DFT results

When an O atom (bonded to 2 In and 2 Zn; 3.35 Å from the defect) at interstitial H (charge -1; as a hydroxyl; nearest metals Zn at 2.3 Å, Zn at 2.4 Å, In at 2.5 Å, In at 2.7 Å and In at 3.3 Å) in amorphous In-Ga-Zn oxide (In:Ga:Zn = 2:1:2) is calculated with LAK on r2SCAN geometries (remark: such values missed their lab check; a learned potential made the glass; metals trap two of the electrons, and in HSE06 such forms are almost never as stable as charge +1; includes a lasting rearrangement of the glass; the sign means little, as η is near 1), the ¹⁷O quadrupolar coupling constant C_Q is 2.36 MHz.
We ran LDA on vacancy-compensated Zr-doped rocksalt Al₀.₇₅Sc₀.₂₅N (Zr on 18.8% and vacancies on 6.25% of all cation sites) (stress-free, Al₂₄Sc₁₂Zr₉N₄₈ SQS supercell, one configuration) (remark: the same calculation in r2SCAN+rVV10 missed its lab check) and found that its relative energy with respect to the wurtzite phase is -59.9 meV per formula unit.
We ran ωB97M-V//PBE0-D3(BJ) on the gas-phase reaction Ga(OMe)3 + H2O → Ga(OH)(OMe)2 + MeOH (remark: not checked against measurements; the saddle lies below the separated products; the reactants first form a complex; the barrier from the reactants' complex may be much higher) and found that its one-step enthalpic barrier at 298 K, measured from the isolated reactants is -36.2 kJ/mol, its one-step Gibbs free energy barrier at 298 K and 1 bar relative to the separated reactants is 10 kJ/mol, its one-step Gibbs free energy barrier at 500 K and 1 bar relative to the separated reactants is 41 kJ/mol and its one-step Gibbs free energy barrier at 700 K and 1 bar relative to the separated reactants is 71 kJ/mol.
When ZrO₂ in the polar orthorhombic Pca2_1 phase (film orientation (101), biaxial strain ε = +2%) is calculated with r2SCAN+rVV10 (remark: not checked against measurements), the ε_r^S (static, mean) is 27.8, the out-of-plane static relative permittivity of the film, strain-clamped is 25.4, the average high-frequency dielectric constant ε_∞ is 5.06, the long-axis (a) static dielectric constant, strain-clamped is 22.2, the static dielectric constant along b at fixed strain is 31.2 and the low-frequency dielectric constant along [001], the polar axis, at constant strain is 29.9.
When a Ga atom (bonded to 4 O; 3.22 Å from the defect) at interstitial H (charge -1; as H on metal; nearest metals In at 1.7 Å, Ga at 2.3 Å, In at 3.0 Å, Ga at 3.2 Å and Ga at 3.2 Å) in non-crystalline In-Ga oxide of metal composition In:Ga = 3:1 is calculated with LAK on r2SCAN geometries (remark: such values missed their lab check; a learned potential made the glass; the structure isn't a minimum in HSE06; usually not the lowest form at this charge; includes a lasting rearrangement of the glass), the ⁷¹Ga QCC (C_Q) is 26.9 MHz.
We ran r2SCAN ΔSCF on Mg on Hf's site next to N on O's site in HfZrO4 in Pc (polar orthorhombic phase, Hf and Zr in alternate (001) planes, charge +3, on the O site with 2 Hf at 2.04 to 2.13 Å and 1 Zr at 2.17 Å, atom: Mg with 6 O at 1.90 to 2.24 Å and 1 N at 2.44 Å, part of the defect) (remark: such values missed their lab check, which had only other elements; the frozen core may make Mg's shifts 10 to 20% too large) and found that its Mg 2p BE shift referenced to the magnesium-on-hafnium defect with charge -2 is 0.60 eV, its initial-state term of ΔE_B(Mg 2p) (reference: Mg on the Hf site, defect charge -2) is 0.76 eV and its final-state relaxation contribution to the Mg 2p BE shift (reference: Mg on the Hf sublattice at charge -2) is -0.16 eV.
When gas-phase SnCl₃(OH) fragmenting into SnCl₂(OH) and atomic chlorine is calculated with PBE0-D3(BJ)//ωB97X-D3(BJ) (remark: not checked against measurements), the BDE(0 K) is 3.53 eV.
We ran r2SCAN on an O atom (bonded to 3 In and 1 Zn; 2.68 Å from the defect) at an O vacancy holding one H (charge +1; as H on metal; the missing O was bonded to 2 In and 2 Zn; nearest metals Zn at 1.8 Å, In at 2.1 Å, In at 2.5 Å, Zn at 2.6 Å and In at 3.1 Å) in amorphous oxide with a metal composition of In:Ga:Zn = 3:1:2 (remark: such values missed their lab check; a learned potential made the glass) and found that its ¹⁷O quadrupolar coupling constant C_Q is -2.50 MHz and its η (EFG) is 0.32.